Calculated properties

formula  space group  system  method  remark  result
Zr₃Li₃Cu₂  No. 189  -  DFT (r2SCAN)  -  E_form 0.15 eV/atom
InN  F-43m  +0.8% biaxial strain in the (001) plane  DFT (r2SCAN)  -  strain energy 0.708 meV atom⁻¹; mean in-plane normal stress in the tension-positive convention 1.040 GPa
Sr2PtO4  Cmmm  -  r2SCAN+D3(BJ)-ATM  -  electron effective mass m* 1.61 mₑ
LiHTe  No. 11  -  DFT (PBEsol)  -  lowest zone-center optical phonon frequency (negative if imaginary) -318.6 cm⁻¹
VSe2  P63mc  -  rVV10  -  E_form -0.63 eV/atom
ordered Mg₀.₂₅Zn₀.₇₅Se₀.₇₅Te₀.₂₅  No. 25  -  DFT (PBEsol)  -  lowest zone-center optical phonon frequency (negative if imaginary) 46.93 cm⁻¹
ordered Sn₀.₅Si₀.₅O₂  No. 65  at 10 GPa  DD-r2SCANH  -  calculated band gap Eg 5.95 eV
KCdClBr₂  No. 11  -  r2SCAN+D3(BJ)-ATM  -  static dielectric constant κ 8.1
TaSi₅C₄Ge₂  No. 156  -  vdW-DF-cx  -  D(E) averaged from about 0.4 eV below to about 0.4 eV above EF 0.283 states/eV per atom
BaLuO₆Br  No. 149  at 6 GPa  r2SCAN+D3(BJ)-ATM  without LO-TO splitting  ω_max(Γ) 672 cm⁻¹
MoCu₂  No. 139  -  PBEsol+DMFT  -  highest long-lived on-site d-electron moment in the paramagnetic (PM) phase 0.151 Bohr magnetons; largest equal-time local magnetic moment of any d shell 1.776 Bohr magnetons; mass enhancement m*/m 1.097
MgAg2SnSe4  P-42m  on the lattice of MgAg2SnS4  hybrid DFT (HSE06)  -  calculated smallest valence-to-conduction band gap at the same k-point 1.116 eV